Computed values

When a neutral missing aluminum atom (v(Al)) (site 2 of 4) in Sr3CaAl8 (space group Cm) (relative to the pure elements, supercell of 36 atoms) is calculated with HSE (remark: doubtful: it includes the strain energy of another functional's geometry), the ΔEf is 1.21 eV.

When Zr2ZnN (space group P6_3/mmc) is calculated with r²SCAN, the cell parameter a is 3.280 angstrom and the c lattice constant is 13.99 angstrom.